GGA-PBE predicts that a (110)-cut slab of Al1 Ni1 (ca. 14 Å thick, outermost aluminum exchanged for titanium) has an E_vac − EF of 4.1 eV. GGA-PBEsol gives Mo5 W2 [C2/m] a minimum atomic pair distance r_min of 2.710 Å. GLLB-SC gives a two-dimensional crystal of ordered WS0.5Se1.5 [P2/m] (2 ML) (remark: doubtful) an electron band mass of 0.56 m_e. HSE06@PBE gives Ga2Al2GeO8 [C2/m] a calculated max. energy gap near EF of 4.595 eV and a calculated electronic gap between occupied and empty levels of 4.595 eV. LDA predicts that the rutile VO2(001) surface (d_slab = 4.1 Å) has a surface energy σ of 1.9 J m⁻². mBJ predicts that an arsenic-for-selenium substitution in ordered CdS0.5Se0.5 [P3m1] (biaxial ε∥ = -2.4% on (0001), 11.1% As) has a calculated max. energy gap near EF of 1.407 eV and a calculated electronic gap between occupied and empty levels of 0.000 eV. SevenNet-l3i5 (machine-learned potential) gives the (100) surface of BaNiS2 [P4/nmm] (8.7 Å film) a surface energy σ of 0.4 J m⁻². GGA-PBEsol predicts that the Cs2 Rb1(010) surface [Fmmm] (d_slab = 11.3 Å) (remark: doubtful) has a density of states within about 0.2 eV of the Fermi energy of 1.106 states/eV per atom. LDA predicts that a two-dimensional crystal of Sc2 Te3 [R-3m] (2 ML) has a VBM depth below vacuum of 5.4 eV. LDA gives Fe4STe3 [Fmm2] a net spin moment of 0.8 μB per atom. r2SCAN+D3(BJ) gives a two-dimensional crystal of Nb2 Pd1 S3 Se3 [Cm] (2 ML) (remark: doubtful) an E_vac − EF of 5.5 eV. PET-OMat-S (machine-learned potential) predicts that Fe3 Ni1 O4 [Pm-3m] has a bulk modulus of 148 GPa. r²SCAN predicts that HfZrSiGe [Pmn21] has a density of states within about 0.4 eV of the Fermi energy of 0.252 states/eV per atom. optB88-vdW gives neutral interstitial silicon in C4 Ge2 Si5 Sn1 [P1] (24 atoms per supercell, pure elements as reference) (remark: doubtful: it includes the strain energy of another functional's geometry) a formation energy of 3.8 eV. GGA-PBEsol predicts that Sn substituting for As (site 3 of 6) in InGa5As6 [Pm] (8.33% Sn) (remark: doubtful) has a total spin magnetic moment of the cell of 0.160 μB and a maximum local spin moment of 0.017 μB. MACE-MPA-0 (machine-learned potential) predicts that a neutral silicon vacancy (site 2 of 13) in Ge1 Si13 [R3m] (Si-rich environment, 42 atoms per supercell) has a formation energy of 2.7 eV. GGA-PBEsol gives GaAl3Sb3As [Amm2] a bulk modulus of 56 GPa. LAK gives a chlorine-for-oxygen substitution (site 3 of 4) in ordered Mg0.75Zn0.25O [Pmm2] (sublattice concentration 1/16) a calculated max. energy gap near EF of 2.556 eV and a calculated electronic gap between occupied and empty levels of 0.000 eV. r²SCAN gives Ge1 O6 Sn1 Zn2 [R3] a calculated max. energy gap near EF of 2.183 eV and a calculated electronic gap between occupied and empty levels of 2.183 eV. SevenNet-0 (machine-learned potential) gives N2 Na1 Ta1 [R-3m] a formation energy of -1.0 eV/atom. GGA-PBEsol gives the Al2 Ca1 Ge2(10-11) surface [P-3m1] (d_slab = 9.7 Å) (remark: doubtful: it includes the strain energy of another functional's geometry) a surface energy σ of 1.0 J m⁻². GGA-PBEsol predicts that In1 O3 V1 [R-3] has an a-axis length of 5.931 Å, a c lattice constant of 23.60 Å, a density ρ of 2.962 g/cm^3, an average nearest-neighbor distance ⟨dNN⟩ of 1.764 Å and an avg. distance from In to its 3 NNs of 2.071 Å. SCAN predicts that a sheet of As2Se3 [C2/m] (1 layer) has a conduction band minimum below the vacuum level of 4.4 eV. GGA-PBEsol predicts that B12 La1 Lu1 [Fm-3m] has a formation energy of -0.4 eV/atom.